First-principles data

At the rev-vdW-DF2 level, solid Ga(hmds)(C7H13N)H2 (C7H13N has SMILES C1CN2CCC1CC2) (P21/c molecular crystal with 4 formula units in the primitive unit cell) (remark: this method missed its lab check on differences between like compounds; this functional's sublimation energies depend on the pseudopotentials) shows a static energy of sublimation ΔE$_{sub}$, phonons and molecular vibrations excluded of 128.2 kJ mol⁻¹, a sublimation enthalpy at 298 K from the static energy with a −2RT correction of 123.3 kJ mol⁻¹, an intermolecular cohesive energy (molecules fixed in their crystal conformation) of 133.2 kJ mol⁻¹ and a negative of the monomer deformation energy in the crystal (−E$_{def}$) of -5.0 kJ mol⁻¹.
According to PBE0-D4//rev-vdW-DF2, Ti(C$_{10}$H$_{19}$BN)Cl$_3$(cr) (P21/c molecular crystal with 4 formula units in the primitive unit cell) (remark: the same calculation in rev-vdW-DF2 missed its lab check on differences between like compounds) has a static energy of sublimation ΔE$_{sub}$, phonons and molecular vibrations excluded of 102.8 kJ mol⁻¹, a sublimation enthalpy at 298 K from the static energy with a −2RT correction of 97.9 kJ mol⁻¹ and a dispersion component (D4) of the static energy of sublimation of 100.9 kJ mol⁻¹.
At the r²SCAN+rVV10//rev-vdW-DF2 level, solid Zr(C7H7)(C5H5) (C7H7 has SMILES C1=CC=C[CH-]C=C1) (molecular solid, orthorhombic Pnma, 4 formula units per unit cell) (remark: the same calculation in rev-vdW-DF2 missed its lab check on differences between like compounds) shows a static energy of sublimation ΔE$_{sub}$, phonons and molecular vibrations excluded of 112.8 kJ mol⁻¹ and a heat of sublimation at 298 K of 106.8 kJ mol⁻¹.
According to r²SCAN+rVV10//rev-vdW-DF2, solid Mo(C10H9)(allyl)(CO)2 (C10H9 has SMILES Cc1cc2cccc[c-]2c1) (P21/c molecular crystal with 4 formula units in the primitive unit cell) (remark: the same calculation in rev-vdW-DF2 missed its lab check on differences between like compounds) has a static energy of sublimation ΔE$_{sub}$, phonons and molecular vibrations excluded of 118.1 kJ mol⁻¹ and a sublimation enthalpy at 298 K from the static energy with a −2RT correction of 113.1 kJ mol⁻¹.
At the r²SCAN-D4//rev-vdW-DF2 level, the sublimation 1/2 Al2(C7H10F6NO2)2(Me)4(s) → AlC9F6H16NO2(g) (C7H10F6NO2 has SMILES COCCNCC([O-])(C(F)(F)F)C(F)(F)F) (molecular crystal, sp. gr. P21/c, Z(primitive) = 2, assumed isotypic with the In analogue) (remark: the same calculation in rev-vdW-DF2 missed its lab check on differences between like compounds) shows a static energy of sublimation ΔE$_{sub}$, phonons and molecular vibrations excluded of 101.9 kJ mol⁻¹ and a heat of sublimation at 298 K of 94.9 kJ mol⁻¹.
At the r²SCAN+rVV10//rev-vdW-DF2 level, solid Co(C6H12N3S2)3 (C6H12N3S2 has SMILES CN(C)C(=S)N=C([S-])N(C)C) (molecular crystal, space group Pca21, 4 formula units per primitive cell) (remark: the same calculation in rev-vdW-DF2 missed its lab check on differences between like compounds) shows a static energy of sublimation ΔE$_{sub}$, phonons and molecular vibrations excluded of 247.5 kJ mol⁻¹ and a heat of sublimation at 298 K of 240.4 kJ mol⁻¹.
According to r²SCAN+rVV10//rev-vdW-DF2, solid CH3NOSi (SMILES O=C=N[SiH3]) (molecular solid, orthorhombic Pnma, 4 formula units per unit cell) (remark: the same calculation in rev-vdW-DF2 missed its lab check on differences between like compounds) has a static energy of sublimation ΔE$_{sub}$, phonons and molecular vibrations excluded of 50.9 kJ mol⁻¹ and a heat of sublimation at 298 K of 44.8 kJ mol⁻¹.
According to PBE0-D4//rev-vdW-DF2, solid Sn(C8H4F13S)4 (C8H4F13S has SMILES FC(F)(F)C(F)(F)C(F)(F)C(F)(F)C(F)(F)C(F)(F)CC[S-]) (C2/c molecular crystal with 2 formula units in the primitive unit cell) (remark: the same calculation in rev-vdW-DF2 missed its lab check on differences between like compounds) has a static energy of sublimation ΔE$_{sub}$, phonons and molecular vibrations excluded of 207.9 kJ mol⁻¹, a sublimation enthalpy at 298 K from the static energy with a −2RT correction of 202.9 kJ mol⁻¹ and a dispersion component (D4) of the static energy of sublimation of 231.6 kJ mol⁻¹.
According to PBE0-D4//rev-vdW-DF2, solid Hf(C8H14NO2)2(OiPr)2 (C8H14NO2 has SMILES CCN(CC)C(=O)C=C(C)[O-]) (molecular crystal, sp. gr. P21/c, Z(primitive) = 4, assumed isotypic with the Zr analogue) (remark: the same calculation in rev-vdW-DF2 missed its lab check on differences between like compounds) has a static energy of sublimation ΔE$_{sub}$, phonons and molecular vibrations excluded of 149.3 kJ mol⁻¹, a sublimation enthalpy at 298 K from the static energy with a −2RT correction of 144.3 kJ mol⁻¹ and a dispersion component (D4) of the static energy of sublimation of 155.7 kJ mol⁻¹.
According to r²SCAN-D4//rev-vdW-DF2, solid Ga(C10H18N3)H2 (C10H18N3 has SMILES CN(C)Cc1ccc(CN(C)C)[n-]1) (molecular crystal, sp. gr. P21/c, Z(primitive) = 4, assumed isotypic with the Al analogue) (remark: the same calculation in rev-vdW-DF2 missed its lab check on differences between like compounds) has a static energy of sublimation ΔE$_{sub}$, phonons and molecular vibrations excluded of 91.9 kJ mol⁻¹, a sublimation enthalpy at 298 K from the static energy with a −2RT correction of 86.9 kJ mol⁻¹ and a dispersion component (D4) of the static energy of sublimation of 57.5 kJ mol⁻¹.
According to r²SCAN-D4//rev-vdW-DF2, solid Ti(C6H8N)(NMe2)2Cl (C6H8N has SMILES Cc1ccc(C)[n-]1) (P21/c molecular crystal with 4 formula units in the primitive unit cell) (remark: the same calculation in rev-vdW-DF2 missed its lab check on differences between like compounds) has a static energy of sublimation ΔE$_{sub}$, phonons and molecular vibrations excluded of 100.7 kJ mol⁻¹, a sublimation enthalpy at 298 K from the static energy with a −2RT correction of 95.8 kJ mol⁻¹ and a dispersion component (D4) of the static energy of sublimation of 57.4 kJ mol⁻¹.
At the r²SCAN-D4//rev-vdW-DF2 level, solid Zr(C14H20OSi2)Br2 (C14H20OSi2 has SMILES C[Si](C)(O[Si](C)(C)[c-]1cccc1)[c-]1cccc1) (P21/c molecular crystal with 4 formula units in the primitive unit cell) (remark: the same calculation in rev-vdW-DF2 missed its lab check on differences between like compounds) shows a static energy of sublimation ΔE$_{sub}$, phonons and molecular vibrations excluded of 122.5 kJ mol⁻¹, a sublimation enthalpy at 298 K from the static energy with a −2RT correction of 117.6 kJ mol⁻¹ and a dispersion component (D4) of the static energy of sublimation of 74.5 kJ mol⁻¹.
At the rev-vdW-DF2 level, solid Ti(C11H23N2)2Cl2 (C11H23N2 has SMILES CCCCC(=NC(C)C)[N-]C(C)C) (molecular crystal, space group Pccn, 4 formula units per primitive cell) (remark: this method missed its lab check on differences between like compounds; this functional's sublimation energies depend on the pseudopotentials) shows a static energy of sublimation ΔE$_{sub}$, phonons and molecular vibrations excluded of 168.0 kJ mol⁻¹, a sublimation enthalpy at 298 K from the static energy with a −2RT correction of 163.1 kJ mol⁻¹, an intermolecular cohesive energy (molecules fixed in their crystal conformation) of 178.7 kJ mol⁻¹ and a negative of the monomer deformation energy in the crystal (−E$_{def}$) of -10.6 kJ mol⁻¹.
At the r²SCAN+rVV10//rev-vdW-DF2 level, the sublimation 1/2 Al2(C12H27O4Si)2(Me)4(s) → AlC14H33O4Si(g) (C12H27O4Si has SMILES CC(C)(C)O[Si]([O-])(OC(C)(C)C)OC(C)(C)C) (molecular crystal, space group Pnn2, 2 formula units per primitive cell) (remark: the same calculation in rev-vdW-DF2 missed its lab check on differences between like compounds) shows a static energy of sublimation ΔE$_{sub}$, phonons and molecular vibrations excluded of 166.4 kJ mol⁻¹ and a sublimation enthalpy at 298 K from the static energy with a −2RT correction of 161.4 kJ mol⁻¹.
According to r²SCAN-D4//rev-vdW-DF2, solid Rh(acac)(C2H4)2 (molecular solid, orthorhombic Pnma, 4 formula units per unit cell) (remark: the same calculation in rev-vdW-DF2 missed its lab check on differences between like compounds) has a static energy of sublimation ΔE$_{sub}$, phonons and molecular vibrations excluded of 101.5 kJ mol⁻¹, a heat of sublimation at 298 K of 96.5 kJ mol⁻¹ and a dispersion component (D4) of the static energy of sublimation of 58.8 kJ mol⁻¹.
According to r²SCAN+rVV10//rev-vdW-DF2, solid Zr(C15H39N4Si3)(NHtBu) (C15H39N4Si3 has SMILES C[Si](C)(C)[N-]CCN(CC[N-][Si](C)(C)C)CC[N-][Si](C)(C)C) (molecular crystal, space group Cc, 2 formula units per primitive cell, an ordered model of a disordered crystal) (remark: the same calculation in rev-vdW-DF2 missed its lab check on differences between like compounds) has a static energy of sublimation ΔE$_{sub}$, phonons and molecular vibrations excluded of 138.0 kJ mol⁻¹ and a sublimation enthalpy at 298 K from the static energy with a −2RT correction of 133.1 kJ mol⁻¹.
According to PBE0-D4//rev-vdW-DF2, solid Cu(S2CNMe2)2 (C2/c molecular crystal with 4 formula units in the primitive unit cell) (remark: the same calculation in rev-vdW-DF2 missed its lab check on differences between like compounds) has a static energy of sublimation ΔE$_{sub}$, phonons and molecular vibrations excluded of 151.6 kJ mol⁻¹, a heat of sublimation at 298 K of 146.7 kJ mol⁻¹ and a dispersion component (D4) of the static energy of sublimation of 141.8 kJ mol⁻¹.
At the rev-vdW-DF2 level, solid Ga(C13H35N3Si3)Cl (C13H35N3Si3 has SMILES C[Si](C)(C)[N-]CCN(CC[N-][Si](C)(C)C)[Si](C)(C)C) (molecular crystal, sp. gr. P21/c, Z(primitive) = 4, assumed isotypic with the Al analogue) (remark: this method missed its lab check on differences between like compounds; this functional's sublimation energies depend on the pseudopotentials) shows a static energy of sublimation ΔE$_{sub}$, phonons and molecular vibrations excluded of 133.8 kJ mol⁻¹, a sublimation enthalpy at 298 K from the static energy with a −2RT correction of 128.9 kJ mol⁻¹, an intermolecular cohesive energy (molecules fixed in their crystal conformation) of 142.4 kJ mol⁻¹ and a negative of the monomer deformation energy in the crystal (−E$_{def}$) of -8.6 kJ mol⁻¹.
At the r²SCAN+rVV10//rev-vdW-DF2 level, solid Ni(C12H28NP2Se2)2 (C12H28NP2Se2 has SMILES CC(C)P(=[Se])(N=P([Se-])(C(C)C)C(C)C)C(C)C) (P$\bar{1}$ molecular crystal with 2 formula units in the primitive unit cell) (remark: the same calculation in rev-vdW-DF2 missed its lab check on differences between like compounds) shows a static energy of sublimation ΔE$_{sub}$, phonons and molecular vibrations excluded of 220.0 kJ mol⁻¹ and a sublimation enthalpy at 298 K from the static energy with a −2RT correction of 215.0 kJ mol⁻¹.
According to r²SCAN-D4//rev-vdW-DF2, the direct conversion of solid Mo$_4$F$_{20}$ into Mo$_4$F$_{20}$ vapor (molecular crystal, sp. gr. C2/m, Z(primitive) = 1) (remark: the same calculation in rev-vdW-DF2 missed its lab check on differences between like compounds) has a static energy of sublimation ΔE$_{sub}$, phonons and molecular vibrations excluded of 112.7 kJ mol⁻¹, a heat of sublimation at 298 K of 107.6 kJ mol⁻¹ and a dispersion component (D4) of the static energy of sublimation of 62.0 kJ mol⁻¹.
According to r²SCAN-D4//rev-vdW-DF2, solid C6H16F4N2Si (SMILES C[N+]1(C)CC[N+](C)(C)[Si-2]1(F)(F)(F)F) (molecular crystal, space group P21, 2 formula units per primitive cell) (remark: the same calculation in rev-vdW-DF2 missed its lab check on differences between like compounds) has a static energy of sublimation ΔE$_{sub}$, phonons and molecular vibrations excluded of 123.5 kJ mol⁻¹, a heat of sublimation at 298 K of 116.8 kJ mol⁻¹ and a dispersion component (D4) of the static energy of sublimation of 46.9 kJ mol⁻¹.
According to PBE0-D4//rev-vdW-DF2, solid Rh(C5H4NO2)(CO)2 (C5H4NO2 has SMILES O=c1ccccn1[O-]) (P21/c molecular crystal with 4 formula units in the primitive unit cell) (remark: the same calculation in rev-vdW-DF2 missed its lab check on differences between like compounds) has a static energy of sublimation ΔE$_{sub}$, phonons and molecular vibrations excluded of 103.4 kJ mol⁻¹, a sublimation enthalpy at 298 K from the static energy with a −2RT correction of 98.4 kJ mol⁻¹ and a dispersion component (D4) of the static energy of sublimation of 103.6 kJ mol⁻¹.
At the PBE0-D4//rev-vdW-DF2 level, the sublimation Rh2(cod)2Cl2(s) → Rh2(cod)2Cl2(g) (P21/c molecular crystal with 4 formula units in the primitive unit cell) (remark: the same calculation in rev-vdW-DF2 missed its lab check on differences between like compounds) shows a static energy of sublimation ΔE$_{sub}$, phonons and molecular vibrations excluded of 135.7 kJ mol⁻¹, a sublimation enthalpy at 298 K from the static energy with a −2RT correction of 130.8 kJ mol⁻¹ and a dispersion component (D4) of the static energy of sublimation of 147.6 kJ mol⁻¹.
According to r²SCAN-D4//rev-vdW-DF2, the direct conversion of solid Mo$_2$Cl$_{10}$ into Mo$_2$Cl$_{10}$ vapor (C2/m molecular crystal with 3 formula units in the primitive unit cell) (remark: the same calculation in rev-vdW-DF2 missed its lab check on differences between like compounds; the crystal's electronic state is unsure) has a static energy of sublimation ΔE$_{sub}$, phonons and molecular vibrations excluded of 110.7 kJ mol⁻¹, a heat of sublimation at 298 K of 105.8 kJ mol⁻¹ and a dispersion component (D4) of the static energy of sublimation of 73.4 kJ mol⁻¹.
At the r²SCAN+rVV10//rev-vdW-DF2 level, the sublimation Rh2(C5HF6N2)4(MeCN)2(s) → Rh2(C5HF6N2)4(MeCN)2(g) (C5HF6N2 has SMILES FC(F)(F)c1cc(C(F)(F)F)[n-]n1) (molecular crystal, space group P-1, 1 formula unit per primitive cell) (remark: the same calculation in rev-vdW-DF2 missed its lab check on differences between like compounds) shows a static energy of sublimation ΔE$_{sub}$, phonons and molecular vibrations excluded of 195.8 kJ mol⁻¹ and a sublimation enthalpy at 298 K from the static energy with a −2RT correction of 190.9 kJ mol⁻¹.
At the r²SCAN-D4//rev-vdW-DF2 level, solid C3H9Cl3N2Si (SMILES CN(C)N(C)[Si](Cl)(Cl)Cl) (molecular crystal, space group P21/c, 4 formula units per primitive cell) (remark: the same calculation in rev-vdW-DF2 missed its lab check on differences between like compounds) shows a static energy of sublimation ΔE$_{sub}$, phonons and molecular vibrations excluded of 73.0 kJ mol⁻¹, a heat of sublimation at 298 K of 68.0 kJ mol⁻¹ and a dispersion component (D4) of the static energy of sublimation of 43.0 kJ mol⁻¹.
According to PBE0-D4//rev-vdW-DF2, the sublimation 1/2 In2(C5H9O2)2(Et)4(s) → InC9H19O2(g) (C5H9O2 has SMILES [O-]CC1CCCO1) (molecular crystal, sp. gr. P21/c, Z(primitive) = 4, assumed isotypic with the Al analogue) (remark: the same calculation in rev-vdW-DF2 missed its lab check on differences between like compounds) has a static energy of sublimation ΔE$_{sub}$, phonons and molecular vibrations excluded of 140.5 kJ mol⁻¹ and a sublimation enthalpy at 298 K from the static energy with a −2RT correction of 135.5 kJ mol⁻¹.
According to r²SCAN+rVV10//rev-vdW-DF2, the sublimation 1/2 Al2(C8H15N2)2(Et)4(s) → AlC12H25N2(g) (C8H15N2 has SMILES CCC(C)N=C1CCC[N-]1) (P21/c molecular crystal with 2 formula units in the primitive unit cell) (remark: the same calculation in rev-vdW-DF2 missed its lab check on differences between like compounds) has a static energy of sublimation ΔE$_{sub}$, phonons and molecular vibrations excluded of 146.2 kJ mol⁻¹ and a sublimation enthalpy at 298 K from the static energy with a −2RT correction of 141.2 kJ mol⁻¹.
According to rev-vdW-DF2, the sublimation Al(C7H18N2)H3(s) → Al(C7H18N2)H3(g) (C7H18N2 has SMILES CN(C)CCCN(C)C) (chain structure, space group Pbca, 8 formula units per primitive cell) (remark: this method missed its lab check on differences between like compounds; this functional's sublimation energies depend on the pseudopotentials) has a static energy of sublimation ΔE$_{sub}$, phonons and molecular vibrations excluded of 126.1 kJ mol⁻¹ and a sublimation enthalpy at 298 K from the static energy with a −2RT correction of 121.2 kJ mol⁻¹.
At the r²SCAN-D4//rev-vdW-DF2 level, solid Co(C7H10N2)2(C8H5F3NO)2 (C7H10N2 has SMILES CN(C)c1ccncc1, C8H5F3NO has SMILES [O-]C(=Cc1ccccn1)C(F)(F)F) (molecular crystal, sp. gr. P$\bar{1}$, Z(primitive) = 1) (remark: the same calculation in rev-vdW-DF2 missed its lab check on differences between like compounds; a free molecule has an imaginary mode) shows a static energy of sublimation ΔE$_{sub}$, phonons and molecular vibrations excluded of 218.4 kJ mol⁻¹, a heat of sublimation at 298 K of 213.4 kJ mol⁻¹ and a dispersion component (D4) of the static energy of sublimation of 127.2 kJ mol⁻¹.
According to PBE0-D4//rev-vdW-DF2, solid C8H20Sb2 (SMILES C[CH2][Sb]([CH2]C)[Sb]([CH2]C)[CH2]C) (P$\bar{1}$ molecular crystal with 2 formula units in the primitive unit cell) (remark: the same calculation in rev-vdW-DF2 missed its lab check on differences between like compounds; the crystal's bond lengths may be wrong, to judge by measurements) has a static energy of sublimation ΔE$_{sub}$, phonons and molecular vibrations excluded of 101.8 kJ mol⁻¹, a heat of sublimation at 298 K of 98.1 kJ mol⁻¹ and a dispersion component (D4) of the static energy of sublimation of 102.6 kJ mol⁻¹.
According to rev-vdW-DF2, solid Co(C6H10O)(C5H5) (C6H10O has SMILES C=CCOCC=C) (P21/c molecular crystal with 4 formula units in the primitive unit cell) (remark: this method missed its lab check on differences between like compounds; this functional's sublimation energies depend on the pseudopotentials) has a static energy of sublimation ΔE$_{sub}$, phonons and molecular vibrations excluded of 100.8 kJ mol⁻¹, a sublimation enthalpy at 298 K from the static energy with a −2RT correction of 95.9 kJ mol⁻¹, an intermolecular cohesive energy (molecules fixed in their crystal conformation) of 101.7 kJ mol⁻¹ and a negative of the monomer deformation energy in the crystal (−E$_{def}$) of -0.8 kJ mol⁻¹.